First-principles data

| Compound | Symmetry | Case | Functional | Remark | Result |
|---|---|---|---|---|---|
| CdPb₃Te₄ | Pm3̄m, No. 221 | +1.6% isotropic strain within the (001) plane | PET-OMAD-S (machine-learned potential) | - | strain energy per atom 5.806 meV per atom; average in-plane normal stress (+ tensile, − compressive) 1.738 GPa |
| ScCu₂GaO₄ | P3̄m1, No. 164 | uniaxially strained by +1.6% along [0001], zero transverse strain | GW (G0W0 from PBE) | - | theoretical minimum vertical band gap 2.700 eV |
| TaW₂Mo₂C₅ | P3m1, No. 156 | P3m1 ordering, 17% unlike pairs | r2SCAN meta-GGA | - | volumetric mass density 12.56 g/cm³; average nearest-neighbor distance 2.194 Å; lattice parameter a 2.934 Å; c 28.40 Å |
| MnFeAu₂ | Pmmm, No. 47 | in the MnFePt₂ lattice | DFT (PBEsol) | - | net spin moment 0.0 μ_B/atom |
| ordered AlP₀.₂₅As₀.₂₅Sb₀.₅ | I4̄, No. 82 | - | DFT-LDA | - | volumetric mass density 3.839 g/cm³; average nearest-neighbor distance 2.454 Å; lattice parameter a 5.839 Å; c 11.60 Å; Al-site bond length averaged over the 4 nearest neighbours 2.528 Å |
| In₂AlN₂As | Pm, No. 6 | +0.8% isotropic strain within the (010) plane | MACE-MPA-0 (machine-learned potential) | - | strain energy per atom 1.019 meV per atom; average in-plane normal stress (+ tensile, − compressive) 1.174 GPa |
| AlP | Fm3̄m, No. 225 | in the AlAs lattice | DFT (PBE) | - | average nearest-neighbor distance 2.653 Å; P-site bond length averaged over the 6 nearest neighbours 2.653 Å |
| stannite Cu₂ZnGeTe₄ | - | - | PBE+D3(BJ) | - | E_f -0.1 eV per atom |
| ordered Si₂.₅Ge₀.₅C₂ | Cm, No. 8 | +2.4% isotropic strain within the (001) plane | DFT (PBEsol) | - | longest center-to-vertex distance in the Ge coordination polyhedron 2.313 Å; strain along the (001) plane normal -1.447 % |
| ordered In₀.₅Al₁.₅O₃ | R3, No. 146 | - | DFT (PBEsol) | without LO-TO splitting | highest Γ-point phonon frequency 702 cm^-1 |
| ordered Sc₀.₅Al₀.₅N | I4₁/amd, No. 141 | - | DFT (PBE) | - | average volume per atom 10 Å3/atom |
| Nb₂TaVO₈ | Cmm2, No. 35 | - | PET-OMat-S (machine-learned potential) | not the ground state | bulk elastic modulus 180 GPa |